Simulation summary

| Formula | Space group | System | Method | Rigidity modulus [GPa] | Young modulus [GPa] |
|---|---|---|---|---|---|
| LuAuSi | P63mc | no spin | r²SCAN | 53 | 136 |